Computed values

LaSnTe3 (P-31m) was studied in MACE-MPA-0+D3(BJ) (machine-learned potential), where its lowest optical phonon at the zone centre (negative if imaginary) equals 26.16 cm⁻¹.